Computed values

formula  symmetry  system  theory  remark  result
clean Ru(0001) surface  -  band of the Mo-Cl stretch of Cl bonded to Mo and Ru (one mode per cell) at the reacting site before the step MoCl3* → MoCl2* + Cl* (earlier: MoCl5 dissociates at its bond to Cl, then the fragment gives Cl to the face), 1.0 nm² cell  r2SCAN+rVV10  such values missed their lab check in r2SCAN+rVV10; other bonds also changed, which the equation doesn't show  harmonic frequency 327 1/cm
α-cristobalite SiO2(101) with 2.4 OSiMe3 and 2.4 OH per nm²  -  N atom (in a molecule with no bond to the surface; bonded to 2 C and Hf; one of 4 alike) of intact adsorbed Hf(NEt2)4, coverage 0.61 per nm²  HSE06 ΔSCF on r2SCAN+rVV10 geometries  not checked against measurements; one of several forms of this termination  nitrogen 1s core-electron binding-energy shift relative to N bonded to 2 C and Hf in gaseous Hf(NEt2)4 -0.77 eV
monoclinic HfO2  P21/c  C on O's site next to Ta on Hf's site, charge -1, on the O site with 4 Hf at 2.14 to 2.25 Å, atom: C with 1 Ta at 1.96 Å and 3 Hf at 2.17 to 2.22 Å, part of the defect  HSE06 ΔSCF on r2SCAN geometries  such values missed their lab check  C 1s core-level shift with respect to the carbon interstitial in the +4 charge state -11.75 eV
θ-Al2O3  C2/m  fluorine at the oxygen position adjacent to fluorine at the oxygen position (F_{O}–F_{O}), charge +1, spin 1/2, on the O site with 3 Al at a mean 1.83 Å and the O site with 3 Al at a mean 1.79 Å, about C1 symmetry, nucleus: F with 3 Al at 1.84 to 1.98 Å, part of the defect, 1.9 Å from the atom with the most spin  PBEsol on HSE06 geometries  this charge is never the stable one; in a test radical the isotropic part was over 25% off the all-electron value  ¹⁹F isotropic hyperfine interaction A_iso 1592 MHz; anisotropic ¹⁹F hyperfine constant b (A∥ = a + 2b) 112 MHz
Si  -  calcium interstitial (Ca_{i}), charge 0, spin 1, about C3v symmetry, nucleus: Si with 4 Si at 2.34 to 2.36 Å, 4.56 Å from the atom with the most spin, mean of 6 alike  HSE06  probably depends on the cell's size  net unpaired spin inside the atomic Voronoi polyhedron 0.012 electrons; site-projected net spin of s character (PAW sphere) 0.004 electrons; l = 1 component of the spin population in the atom's PAW sphere -0.001 electrons; integrated d spin density inside the atomic PAW sphere 0.001 electrons
4H-SiC  -  scandium at the silicon position (Sc_{Si}), 4H polytype, charge 0, spin 1/2, on the quasi-cubic site of Si, about Cs symmetry, nucleus: Si with 4 C at 1.86 to 1.89 Å, 4.5 Å from the atom with the most spin, mean of 2 alike  HSE06  rough, as it's sensitive to the k-mesh; the isotropic part lacks core polarization  ²⁹Si isotropic hyperfine coupling constant 0.86 MHz; silicon-29 dipolar hyperfine coupling constant (A∥ − A_iso)/2 -2.50 MHz
B in-diffusion at the Si-terminated (011) surface of MnP-type RhSi  -  axes b < a < c, 1.3 B atoms/nm², from its most stable site up to 2.15 Å deep to that 2.15 to 4.3 Å deep  RPBE + harmonic transition-state theory on rescaled rev-vdW-DF2 geometries and vibrations  not checked against measurements; metastable, as a structure with a displaced host atom lies lower  common logarithm of the first-order rate constant (s⁻¹) at 200 °C -1.0; common logarithm of the first-order rate constant (s⁻¹) at 300 °C 1.4; common logarithm of the first-order rate constant (s⁻¹) at 400 °C 3.1
amorphous In-Zn-O with In:Zn = 1:5  -  O atom (bonded to 2 In and 2 Zn; 3.22 Å from the defect) at an O vacancy with one H 2.6 Å away (charge +1; as H on metal; the missing O was bonded to 1 In and 3 Zn; the metals nearest to the vacant site are Zn at 2.4 Å, Zn at 2.6 Å, Zn at 2.7 Å, In at 2.9 Å and Zn at 3.1 Å)  r²SCAN  such values missed their lab check; a learned potential made the glass; includes a lasting rearrangement of the glass  ¹⁷O QCC (C_Q) -3.18 MHz; EFG tensor asymmetry 0.09
pristine InAs(110)  -  band of the torsion of CH3 bonded to N (mixed with the In-N stretch of N bonded to two C and In; skeletal bend at N bonded to two C and In; one mode per cell) at the reacting site after the step SiMe3(NMe2) → SiMe3* + NMe2*, 1.6 nm² cell  rev-vdW-DF2  the product may have lower forms  harmonic frequency 300 1/cm
β-Ga2O3  C2/m  Cl on O's site next to N on O's site, charge +1, spin 1/2, on the O site with 3 Ga at a mean 1.91 Å and the O site with 3 Ga at a mean 1.87 Å, about C1 symmetry, nucleus: Ga with 3 O at 1.83 to 1.86 Å and 1 N at 1.89 Å, 1.89 Å from the atom with the most spin  PBEsol on HSE06 geometries  -  CQ(⁶⁹Ga) 15.5 MHz; net unpaired spin inside the atomic Voronoi polyhedron 0.001 electrons
clean Ir(111) surface  -  band of the Si-H stretch of SiH2 bonded to three Ir (the lower in wavenumber of 2 such; one mode per cell) at the reacting site before the step SiH3* → SiH2* + H* (earlier: SiH4 dissociates at its bond to H), 1.0 nm² cell  rev-vdW-DF2  such values missed their lab check in r2SCAN+rVV10; one H had left the Si atom beforehand, which the equation doesn't show  harmonic frequency 2083 1/cm
reaction Rh(CH2CHCHCH2)(Cp)* → Rh(cyclo[CCHCHCHCH])(CH2CHCHCH2)* + H* on Rh(111) precovered with 7.6 CO per nm²  -  1.57 nm² cell  optB88-vdW//rev-vdW-DF2  the same calculation in rev-vdW-DF2 missed its lab check on clean surfaces' barriers; an adsorbate's ring lies on the surface, and has nearly left its metal; the barrier may be too low, as DFT didn't follow the whole path  ETS − EIS, with the adsorbed reactant as initial state 0.78 eV